Calculations on Ca2H3Br (P-3m1) with DFT (r2SCAN) yield a formation energy of -1.1 eV/atom.

Calculations on Ti2WP2 (P4/mbm) with MS2 (remark: doubtful: it includes the strain energy of another functional's geometry) yield a formation energy of -0.8 eV/atom.

Calculations on LaU3As4 (lanthanum uranium arsenide) (Pm-3m) with DFT-PBEsol yield a formation energy of -0.8 eV/atom.

Calculations on Au4ZnHgGe2S8 (Pm) with DFT-PBEsol yield a formation energy of -0.2 eV/atom.

Calculations on Fe3CoNi6 intermetallic (P21/m) with DFT (r2SCAN) yield a formation energy of -0.1 eV/atom.

With MS2, we obtain for In4SiCS2 (I-42m) (remark: doubtful: it includes the strain energy of another functional's geometry) a formation energy of 0.0 eV/atom.

With r2SCAN+D3(BJ), we obtain for Sc2AsPS8 (P1) a formation energy of -1.1 eV/atom.

With DFT-PBEsol, we obtain for Pd6Ag7Hg intermetallic (C2) a formation energy of -0.1 eV/atom.

With rVV10, we obtain for niobium(IV) sulfide (R3m) a formation energy of -1.2 eV/atom. In the lab, NbS2 (phase not stated) shows a formation enthalpy of -356 kJ/mol (298.15 K).

With hybrid DFT (HSE06), we obtain for Mg5Rh6Sn intermetallic (Cmmm) (remark: doubtful: it includes the strain energy of another functional's geometry) a formation energy of -0.7 eV/atom.

Calculations on CrCo4Rh4 intermetallic (Cm) with MACE-MPA-0 (machine-learned potential) yield a formation energy of 0.0 eV/atom.

With PET-OMat-S+D3(BJ) (machine-learned potential), we obtain for SrAu2SnS4 (I222) a formation energy of -0.8 eV/atom.

Calculations on In3Ga2AlAs6 (indium gallium aluminum arsenide) (C2) with TM (remark: doubtful: it includes the strain energy of another functional's geometry) yield a formation energy of -0.2 eV/atom.

With r2SCAN+rVV10, we obtain for Ca4Tl4S4Br3Cl (R3m) a formation energy of -1.8 eV/atom.

With PET-MAD-S 1.6 (machine-learned potential), we obtain for MgIrZn2 (I-4m2) a formation energy of -0.3 eV/atom.

With rVV10, we obtain for a sheet of MoReSe4 (Pmmn) (1 layer) a formation energy of -0.2 eV/atom.